Calculations on Co at the Cr position (CoCr) in CrRh2Sn (P4/mmm) (1 in every 8 substituted) with PBEsol yield a density of states within about 0.4 eV of the Fermi level of 0.864 states/eV per atom, a spin polarisation near the Fermi level of 32.18 %, a net spin moment of the cell of 25.9 μB and a largest spin moment on one atom of 3.138 μB.

Calculations on Hf2ZrTaSe8 (Pm) with vdW-DF2 (remark: doubtful: it includes the strain energy of another functional's geometry) yield a formation energy of -1.12 eV per atom.

With r2SCAN, we obtain for the (001) surface of GaAlCl4 (P21/c) (9.4 Å film) an ionization energy of 7.45 eV.

Calculations on the Ir2Pt(100) surface (I4/mmm) (5.5 Å thin film) with r2SCAN yield a surface energy of 2.70 J/m².